Simulation summary

We ran ωB97X-D3(BJ) on gaseous TiCl(OH)3⁻ (doublet, anion of: chlorotrihydroxotitanium) and found that its lowest Hirshfeld fragment spin population of a hydroxo (OH) ligand is 0.01 and its highest hydroxo-ligand spin population (Hirshfeld) is 0.04. When an O atom (bonded to 2 In and 1 Ga; 3.90 Å from the defect) at interstitial H (charge -1; as a hydroxyl; nearest metals Ga at 2.4 Å, Ga at 2.5 Å, In at 2.7 Å, In at 2.7 Å and Ga at 2.7 Å) in amorphous In-Ga oxide (In:Ga = 1:1) is calculated with HSE06 on r2SCAN geometries (remark: such values missed their lab check; a learned potential made the glass; metals trap two of the electrons, and in HSE06 such forms are almost never as stable as charge +1; includes a lasting rearrangement of the glass), the C_Q (e²qQ/h) of ¹⁷O is 5.81 MHz. We ran ωB97M-V//ωB97X-D3(BJ) on the gas-phase dissociation AsH(NMe2) → As(NMe2) + H (remark: not checked against measurements; a ground state's spin is unsure) and found that its BDE at 0 K is 2.93 eV. We ran transition-state theory on optB88-vdW//r2SCAN+rVV10 on bis(ethylcyclopentadienyl)ruthenium adsorbed on a full inhibitor layer of acetylacetone (enol) (bound by Hacac → C5H7O2* + ½ H2; 2.7 per nm²), less one molecule per cell, on Co(0001) (clean surface) (simulation cell cross-section 1.47 nm²) (remark: not checked against measurements; with estimated vibrations) and found that its Arrhenius activation energy for molecular desorption (250 °C) is 1.04 eV, its log10 of the rate coefficient for molecular desorption in s⁻¹ at 150 °C is 5.9, its log10 of the rate coefficient for molecular desorption in s⁻¹ at 250 °C is 8.3 and its log10 of the rate coefficient for molecular desorption in s⁻¹ at 350 °C is 9.9. When an In atom (bonded to 6 O at 2.04 to 2.54 Å) in amorphous In-Ga-O with In:Ga = 3:1 (pristine, quenched model 3) is calculated with r2SCAN with semicore states (remark: such values missed their lab check, which had only other elements; a learned potential made the glass), the nuclear quadrupole interaction constant C_Q(¹¹⁵In) is -405 MHz. When silver (110) in Fm-3m, no. 225 (no reconstruction) is calculated with LDA on rescaled PBEsol geometries (remark: not checked against measurements), the surface energy is 1.37 J m⁻². Experimentally, Ag (Fm-3m) has a mean surface energy of 1.1 J/m². We ran transition-state theory on ωB97M-V//r2SCAN+rVV10 on the reaction O-H* + Ru(EtCp)2 → O-Ru(EtCp)* + EtCpH (Ru(EtCp)2 = bis(ethylcyclopentadienyl)ruthenium) at a full inhibitor layer of trimethoxy(propyl)silane (bound by Si(nPr)(OMe)3 + H* → SiC5H13O2* + CH4O; 2.5 per nm²), less one molecule per cell, on amorphous HfO2 with 6.7 OH per 100 Å² of surface (10 Pa gas pressure, 1.19 nm² cell) (remark: not checked against measurements; a surface atom is drawn up, over an unknown barrier; one patch of a glass that a learned potential made; the separated products may be too high; with estimated vibrations) and found that its Arrhenius activation energy for product desorption into the gas phase at 250 °C is 1.26 eV and its log10 of the first-order rate constant for desorption of the gaseous product in s⁻¹ at 250 °C is 6.5. When AlH(CH2CHCH2) adsorbed on Al/Ni-terminated NiAl(110) is calculated with r2SCAN+rVV10//rev-vdW-DF2 (remark: the same calculation in rev-vdW-DF2 missed its lab check), the energy of formation from Al(s), CH4(g) and H2(g) is 2.26 eV. When vacancy-mediated Au diffusion in dititanium nitride in P42/mnm, no. 136 (occupying the Ti lattice site, associated with a missing Ti atom) is calculated with PBEsol on r2SCAN geometries (remark: the same calculation in r2SCAN missed its lab check), the activation energy of diffusion at a fixed vacancy concentration is 0.89 eV. We ran LDA on yttrium-doped tetragonal Hf0.5Zr0.5O2 (space group P42/nmc) with Y on 6.25% of its cation sites and compensating vacancies on 1.56% of its O sites (Hf15Zr15Y2O63 SQS supercell, one configuration, matched to the polar phase's (111) plane at -3% biaxial strain, own lowest-energy orientation) (remark: not checked against measurements; the tetragonal cell is distorted, and is tetragonal only on average) and found that its ⟨ε_∞⟩ is 5.26. We ran HSE06 on fluorine atom replacing sulfur in a free-standing 2H-MoS2 monolayer (remark: the spin is unsure; such sites, shapes and spins missed their lab check) and found that its total spin magnetisation (q = -1) is 2 Bohr magnetons. We ran transition-state theory on r2SCAN+rVV10 on the reaction SiMe2(C2H4CF3)(NMe2) → C7H15F3NSi* + H* (by C-H scission; SiMe2(C2H4CF3)(NMe2) = (dimethylamino)dimethyl(3,3,3-trifluoropropyl)silane) on W(110) (clean surface) (10 Pa gas pressure, 1.13 nm² cell) (remark: this method missed its lab check on sticking probabilities) and found that its Arrhenius E_a of the reaction from the adsorbed state at 250 °C is 0.21 eV, its log10 of the first-order pre-exponential factor for reaction of the adsorbed species in s⁻¹ at 250 °C is 12.3, its log10(k/s⁻¹) from the adsorbed state at 250 °C is 10.3, its log10 of the rate constant of the reverse reaction in s⁻¹ at 250 °C is 0.2 and its log10 of the probability of reaction per gas-surface collision at 250 °C is 0.0. We ran ωB97M-V/SMD//B3LYP-D4 with no outer waters on [Y(OH)3(H2O)4](aq) (capped octahedral, singlet) and found that its minimum yttrium–hydroxide Wiberg bond index is 0.52, its greatest Wiberg bond index from Y to a hydroxido ligand is 0.64, its min. Y–O(aqua) Wiberg bond order (WBO) is 0.20 and its max Wiberg BO for Y–aqua bonds is 0.27. When an unsupported (101) nanosheet comprising 8 cationic layers of orthorhombic Pca21-ZrO2 (polar axis: c, cell: 1x2 (74 Å²), positive face: F⁻ added, negative face: F replaces O, 3 of each per cell) is calculated with r2SCAN+rVV10 (remark: not checked against measurements), the ⟨d_bond⟩ in cation layer 7 from the P+ face is 2.143 Å and the ⟨d_bond⟩ in cation layer 8 from the P+ face is 2.049 Å. When an O atom (neighbours Ga at 1.81 Å (which has 4 O), Ga at 2.03 Å (6 O), In at 2.20 Å (5 O)) in amorphous In-Ga-O with In:Ga = 1:5 (pristine, quenched model 1) is calculated with r2SCAN (remark: not checked against measurements; a learned potential made the glass), the ΔE_B(O 1s, initial state) with respect to the pristine-film O average is 0.01 eV. When an O atom (in C6H19N3OTa; bonded to H and Ta; accepting 2 H bonds from O, donating an H bond to O) of the adsorbed product of the step O-Ta(NMe2)4* + H2O → O-Ta(NMe2)3(OH)* + HNMe2 (earlier: Ta(NMe2)5 binds at O-H and loses NMe2 as HNMe2) on α-cristobalite SiO2(101) surface with 4.9 single silanol groups per nm² (surface coverage 0.61 nm⁻²) is calculated with HSE06 ΔSCF on r2SCAN+rVV10 geometries (remark: not checked against measurements; the product may have lower forms), the shift in O 1s core ionisation energy relative to oxygen attached to 2 H in H2O gas is -3.08 eV. We ran HSE06 (partly with r2SCAN force constants) + T-matrix and Boltzmann transport on Fe on Si's site in 3C-SiC in F-43m (charge -1, 5 unpaired electrons, no free-carrier scattering, 1e20 defects/cm³) (remark: the same calculation in r2SCAN missed its lab check on dopants that give free carriers; leaves out scattering by the defect's spin or reorientation) and found that its average phonon-defect relaxation rate 1/τ at 2 THz, mass mismatch only is 0.070 ns⁻¹, its average phonon-defect relaxation rate 1/τ at 3 THz, mass mismatch only is 0.42 ns⁻¹, its average phonon-defect relaxation rate 1/τ at 4 THz, mass mismatch only is 1.7 ns⁻¹, its average phonon-defect relaxation rate 1/τ at 6 THz, mass mismatch only is 21 ns⁻¹, its average phonon-defect relaxation rate 1/τ at 8 THz, mass mismatch only is 96 ns⁻¹ and its average phonon-defect relaxation rate 1/τ at 12 THz, mass mismatch only is 41 ns⁻¹. When the CH2CHCCH2O* + O* → CHCHCCH2O* + OH* step on the (10-15) surface of Ru is calculated with rev-vdW-DF2 (remark: this method missed its lab check), the activation barrier with respect to the separately adsorbed reactants is 1.41 eV. When acetylacetone (enol) adsorbed on OH-terminated a-MoO3 (4.1 OH/nm²) as a model for molybdenum native oxide (simulation cell cross-section 1.46 nm²) is calculated with transition-state theory on r2SCAN+rVV10 (remark: not checked against measurements; a structure isn't fully relaxed; one patch of a glass that a learned potential made), the Arrhenius activation energy for molecular desorption (250 °C) is 0.97 eV, the base-10 logarithm of the Arrhenius A factor for non-dissociative desorption in s⁻¹ at 250 °C is 18.5, the log10 of the rate coefficient for molecular desorption in s⁻¹ at 150 °C is 6.8, the log10 of the rate coefficient for molecular desorption in s⁻¹ at 250 °C is 9.1, the log10 of the rate coefficient for molecular desorption in s⁻¹ at 350 °C is 10.6 and the log10 of the rate coefficient for molecular desorption in s⁻¹ at 450 °C is 11.6. We ran ωB97X-D3(BJ) on gaseous Co(C2Me2)(CO)(NO)⁺ (doublet, cation of: (2-butyne)(carbonyl)(nitrosyl)cobalt) and found that its Hirshfeld spin population of the CO ligand is 0.00 and its Hirshfeld spin population on the nitrosyl ligand is -0.91. We ran LC-ωPBE-D3(BJ)/SMD//B3LYP-D4 on Si–N bond cleavage in the silicon nitride cluster model Si(NH2)2(OH)-NHSiH3 by HF with HCl in aqueous solution (3 extra explicit H2O, [preassociated etchant] = 1 M, associative mechanism) (remark: this method missed its lab check; the change with temperature is unreliable; probably overstates the barrier, as another protonated group would leave first; ωB97M-V's Si-N barriers are far below those from measured etch rates) and found that its log10 of the Eyring rate constant per bond (s⁻¹) at 80 °C and 1 M preassociated etchant is 6.5. When substitutional Ga on the In site in bixbyite indium oxide in Ia-3, no. 206 (In site type: 6 × O at mean 2.18 Å, spin polarization 1 μB at q = +1 and 0 μB at q = 0) is calculated with HISS (remark: such values missed their lab check), the vertical photoluminescence energy for electron capture at charge +1 is 1.33 eV. We ran TASK on a Si dangling bond (backed by two Ge and one Si) with added S near the interface of HfO2/SiO2 on Si0.75Ge0.25(001) strained to Si (Si0.75Ge0.25 side of interface 4, the lower (001) face of Si0.75Ge0.25 against SiO2, 0.6 Å in) (remark: one site in one model; a metastable level in HSE06; a lower structure may be missing; the passivant also bonds to other atoms; the same calculation in HSE06 missed its lab check) and found that its (+1/0) charge transition level above the VBM of Si0.75Ge0.25 is 0.01 eV. When HI adsorbed on I-precovered (6.5 nm⁻²) Si-terminated TaSi2(10-12) (cell cross-section 1.53 nm^2) is calculated with optB88-vdW//rev-vdW-DF2 (remark: the same calculation in rev-vdW-DF2 missed its lab check on clean surfaces; the surface itself rearranges; an adsorbed state may be short-lived; the search may have missed a lower arrangement of the layer), the adsorbate binding energy (negative = attractive) is -0.31 eV and the adsorption energy relative to that on the clean surface (positive = destabilized) is 0.07 eV.